Simulation summary

* BiSbTe3, sheet: DFT (LDA) ionization potential 5.32 eV
* PtZrTiS₆, freestanding sheet: DFT-r2SCAN ionization potential 6.47 eV
* WMoTe4, sheet, -1.2% biaxial strain in its plane: HSE06@PBE ionization potential 4.84 eV
* TeMoO₆, freestanding sheet: rVV10 (remark: doubtful) ionization potential 8.14 eV
* CdBiSe2Cl, sheet: DFT-PBE ionization potential 5.66 eV
* MgCdCl4, sheet, on the lattice of MgZnCl4: DFT-PBEsol ionization potential 7.71 eV
* SnSb₂Te₄, freestanding sheet: DFT-r2SCAN ionization potential 4.99 eV
* Cd₃Pb₂SiCl₁₈, freestanding sheet, at the lattice parameters of Zn₃Pb₂SiCl₁₈: DFT-r2SCAN ionization potential 7.97 eV
* titanium diselenide (TiSe₂), freestanding sheet: DFT (LDA) ionization potential 6.17 eV
* WTeSe, freestanding sheet, under an in-plane biaxial strain of +1.5%: DFT-PBEsol ionization potential 4.93 eV
* ZnSnBr6, sheet, +4% biaxial strain in its plane: DFT-r2SCAN ionization potential 7.59 eV
* GeSb2SeTe3, sheet: DFT-PBE (remark: doubtful) ionization potential 5.79 eV
* Pb₃GeSSe₂Te, freestanding sheet, uniaxial strain of -0.75% parallel to the shortest primitive vector: HSEsol (remark: doubtful) ionization potential 4.98 eV
* Ge₄SSeTe₂, freestanding sheet, under an in-plane biaxial strain of +2%: HSE06@PBE ionization potential 4.62 eV
* HfZrS₄, freestanding sheet: DFT-PBE ionization potential 6.44 eV
* MgSn₃O₄, freestanding sheet: LAK (remark: doubtful) ionization potential 5.61 eV